## SrSiF6 (No. 87)
r²SCAN0 results
theoretical band gap: 10.7 eV

## Cs2MgHgF6 (No. 194)
HSEsol results
theoretical band gap: 4.0 eV

## TiMoCrB6 (No. 160), no spin
DFT (r2SCAN) results
theoretical band gap: 0.0 eV

## AgRuF6 (No. 132)
r²SCAN+rVV10 results
theoretical band gap: 1.2 eV

## LiSrSb (No. 62)
HSEsol results
theoretical band gap: 1.1 eV

## RbCu(SO4)2 (No. 150)
DFT (r2SCAN) results
theoretical band gap: 0.8 eV

## Tl2PbGeSe4 (No. 121)
DFT (r2SCAN) results
theoretical band gap: 1.2 eV

## corderoite (Hg3S2Cl2)
hybrid DFT (HSE06) results
theoretical band gap: 3.1 eV
experiment: optical gap = 3.2 eV

## LiPd2GaO6 (No. 15)
DFT (r2SCAN) results
theoretical band gap: 2.0 eV

## TiGeI6 (No. 148)
rev-vdW-DF2 results
theoretical band gap: 0.7 eV

## W2HI2Br3 (No. 8)
r²SCAN+U+rVV10 results
theoretical band gap: 3.0 eV

## S2O3Cl4 (P-1)
r²SCAN+D4 results
theoretical band gap: 2.8 eV

## KPF6 (No. 36), start: r²SCAN
GW (G0W0@r²SCAN) results
theoretical band gap: 13.3 eV

## RhIrTe4 (Pmn21)
DFT (r2SCAN) results
theoretical band gap: 0.0 eV

## TlNiCl3 (No. 194)
hybrid DFT (HSE06) results
theoretical band gap: 3.8 eV

## CsCo2(PO4)2 (No. 23)
DFT (r2SCAN) results
theoretical band gap: 0.1 eV